First-principles data

compound & space group & functional & cell volume per atom [Å³/atom] \\
\hline
CdAlPSe & No. 160 & r2SCAN & 23.9 \\